First-principles data

the F⁻-mediated oxidation of the Si-Si linkage of cluster SiH2(OH)-SiH3 (silicon model) by H2O2 in H2O (3 extra explicit H2O, preassociated etchant at 1 mol/L, multistep oxidation) was studied in LC-ωPBE-D3(BJ)/SMD//B3LYP-D4 (remark: this method missed its lab check; the change with temperature is unreliable), where its log10 of the Eyring rate constant per bond (s⁻¹) at 80 °C and 1 M preassociated etchant equals -0.3. Within ωB97M-V/C-PCM//B3LYP-D4, Al(OH)2(H2O)–AsH2 + H2O (aqueous Al–As cleavage, AlAs cluster model) (hydrolysis pathway, in pure water, 3 extra water molecules treated explicitly) (remark: this method missed its lab check; the change with temperature is unreliable; the metal has fewer neighbors than in many solids, so may react far more easily than its film; the metal may hold too few waters; ωB97M-V's barriers on metals are below measured ones) is found to have a per-bond log10 TST rate (rate in s⁻¹) in water alone at T = 80 °C of 6.6 and a per-bond log10 TST rate (rate in s⁻¹) in water alone at T = 160 °C of 7.7. the Si(SiH3)3–Cl + HF reaction in water (Si–Cl cleavage, cluster model of Si following a halogen etch) (1 additional explicit water molecule(s), etchant 1 mol/L, associative pathway) was studied in ωB97M-V/C-PCM//B3LYP-D4 (remark: this method missed its lab check; the change with temperature is unreliable), where its log10 of the Eyring rate constant per bond (s⁻¹) at 80 °C and 1 M etchant equals 2.4. the aqueous cleavage of the Sn-O bond of Sn(OH)3-OZn(OH)(H2O)2 (a cluster model of an oxide of In, Ga, Zn or Sn, such as IGZO or ITO) by acid hydrolysis with H3O⁺ (3 further explicit waters, etchant at 1 mol/L, hydrolysis) was studied in ωB97M-V/C-PCM//B3LYP-D4 (remark: this method missed its lab check; the change with temperature is unreliable; the metal has fewer neighbors than in many solids, so may react far more easily than its film; the metal may hold too few waters; ωB97M-V's barriers on metals are below measured ones; forms with a further bridge, which can be much lower, were left out), where its log10 of the Eyring rate constant per bond (s⁻¹) at 80 °C and 1 M etchant equals 5.0 and its log10 of the Eyring rate constant per bond (s⁻¹) at 160 °C and 1 M etchant equals 6.2. the aqueous oxidation of the Si-Ge bond of SiH3-GeH3 (a cluster model of SiGe) by H2O2 with HF (3 further explicit waters, etchant at 1 mol/L, its parts already together, multistep oxidation) was studied in PBE0-D3(BJ)/SMD//B3LYP-D4 (remark: this method missed its lab check; the change with temperature is unreliable; ωB97M-V's barriers for Ge and SiGe are far above those from measured etch rates), where its log10 of the Eyring rate constant per bond (s⁻¹) at 80 °C and 1 M preassociated etchant equals -5.7. SiF3-PH2 + H2O, Si-P bond cleavage in aqueous solution (cluster model of phosphorus-doped silicon) (neat H₂O, associative path, 3 added explicit H₂O) was studied in DLPNO-CCSD(T)/CBS//B3LYP-D4 plus ωB97M-V/SMD solvation (remark: this method missed its lab check; the change with temperature is unreliable), where its per-bond log10 TST rate (rate in s⁻¹) in water alone at T = 80 °C equals 3.0 and its per-bond log10 TST rate (rate in s⁻¹) in water alone at T = 160 °C equals 3.2. the aqueous cleavage of the Si-O bond of Si(CH2OH)(OH)2-OSiH3 (a cluster model of a low-k film or a silane's monolayer) by HF2⁻ (with 3 extra explicit water molecules and 1 M etchant, via an associative route) was studied in LC-ωPBE-D3(BJ)/SMD//B3LYP-D4 (remark: this method missed its lab check; the change with temperature is unreliable), where its log10 of the Eyring rate constant per bond (s⁻¹) at 80 °C and 1 M etchant equals 4.0. attack by H2F3⁻(aq) on the SiON model cluster Si(OSiH3)2(NH2)-NHSiH3 with rupture of the Si–N bond (with 3 extra explicit water molecules and 1 M etchant, via an associative route) was studied in PBE0-D3(BJ)/SMD//B3LYP-D4 (remark: this method missed its lab check; the change with temperature is unreliable; probably overstates the barrier, as another protonated group would leave first; ωB97M-V's Si-N barriers are far below those from measured etch rates), where its log10 of the Eyring rate constant per bond (s⁻¹) at 80 °C and 1 M etchant equals 5.1. NH3-facilitated water attack on cluster-modeled SiO2 (Si(OSiH3)(OH)F-OSiH3) with Si-O bond rupture in an aqueous medium (with 3 extra explicit water molecules and 1 M etchant, via an associative route) was studied in r2SCAN-D4/SMD//B3LYP-D4 (remark: this method missed its lab check; the change with temperature is unreliable), where its log10 of the Eyring rate constant per bond (s⁻¹) at 80 °C and 1 M etchant equals 5.4. the aqueous cleavage of the Ga-O bond of Ga(OH)2(H2O)-OIn(OH)2(H2O) (a cluster model of an oxide of In, Ga, Zn or Sn, such as IGZO or ITO) by H2O2 (keeping its O-O bond) (3 additional explicit water molecules, 1 M etchant, pathway in which the metal first binds the incoming group) was studied in LC-ωPBE-D3(BJ)/SMD//B3LYP-D4 (remark: this method missed its lab check; the change with temperature is unreliable; the metal has fewer neighbors than in many solids, so may react far more easily than its film; the metal may hold too few waters; ωB97M-V's barriers on metals are below measured ones; forms with a further bridge, which can be much lower, were left out), where its log10 of the Eyring rate constant per bond (s⁻¹) at 80 °C and 1 M etchant equals 6.6. Within PBE0-D3(BJ)/SMD//B3LYP-D4, the Si–Ge oxidation reaction between HO2⁻ and the Si(GeH3)(OH)2–GeH3 molecular cluster model of SiGe in aqueous solution (1 mol L⁻¹ etchant, stepwise oxidation mechanism, no extra explicit waters) (remark: this method missed its lab check; the change with temperature is unreliable; with so few waters the barrier may be far off; ωB97M-V's barriers for Ge and SiGe are far above those from measured etch rates) is found to have a log10 of the Eyring rate constant per bond (s⁻¹) at 80 °C and 1 M etchant of 6.9. Within r2SCAN-D4/SMD//B3LYP-D4, the aqueous oxidation of the Ge-Ge bond of GeH(GeH3)(OH)-GeH3 (a cluster model of germanium) by H2O2 with HCl (3 further explicit waters, etchant at 1 mol/L, its parts already together, multistep oxidation) (remark: this method missed its lab check; the change with temperature is unreliable; ωB97M-V's barriers for Ge and SiGe are far above those from measured etch rates) is found to have a log10 of the Eyring rate constant per bond (s⁻¹) at 80 °C and 1 M preassociated etchant of -1.3. the aqueous cleavage of the Si-H bond of SiH2(CH3)-H (a cluster model of hydrogen-rich SiC or SiCO) by F⁻ (with 3 extra explicit water molecules and 1 M etchant, via an associative route) was studied in DLPNO-CCSD(T)/CBS//B3LYP-D4 plus ωB97M-V/SMD solvation (remark: this method missed its lab check; the change with temperature is unreliable), where its log10 of the Eyring rate constant per bond (s⁻¹) at 80 °C and 1 M etchant equals -5.7. HBr attack on an In(OH)2(H2O)-SbH2 cluster representing InSb with In–Sb bond rupture in aqueous medium (3 additional explicit water molecules, 1 M preassociated etchant, incoming ligand binds to the metal first) was studied in r2SCAN-D4/SMD//B3LYP-D4 (remark: this method missed its lab check; the change with temperature is unreliable; the metal has fewer neighbors than in many solids, so may react far more easily than its film; the metal may hold too few waters; ωB97M-V's barriers on metals are below measured ones), where its log10 of the Eyring rate constant per bond (s⁻¹) at 80 °C and 1 M preassociated etchant equals -5.9. HF attack on a Sn(OH)3-OSn(OH)3 cluster representing SnO2 with Sn–O bond rupture in aqueous medium (1 further explicit water, [etchant] = 1 M, path with the metal binding the incoming group first) was studied in ωB97M-V/C-PCM//B3LYP-D4 (remark: this method missed its lab check; the metal has fewer neighbors than in many solids, so may react far more easily than its film; the metal may hold too few waters; ωB97M-V's barriers on metals are below measured ones; forms with a further bridge, which can be much lower, were left out), where its log10 of the Eyring rate constant per bond (s⁻¹) at 25 °C and 1 M etchant equals 1.5. the reaction Sn(CH3)2(OH)-OSn(OH)2CH3 + H3PO4 (aqueous Sn–O cleavage, tin-oxo resist cluster model) (3 additional explicit water molecules, 1 M etchant, pathway in which the metal first binds the incoming group) was studied in LC-ωPBE-D3(BJ)/SMD//B3LYP-D4 (remark: this method missed its lab check; the change with temperature is unreliable; rough, as its top isn't a saddle; the metal has fewer neighbors than in many solids, so may react far more easily than its film; the metal may hold too few waters; ωB97M-V's barriers on metals are below measured ones; forms with a further bridge, which can be much lower, were left out), where its log10 of the Eyring rate constant per bond (s⁻¹) at 80 °C and 1 M etchant equals 8.2 and its log10 of the Eyring rate constant per bond (s⁻¹) at 160 °C and 1 M etchant equals 9.0.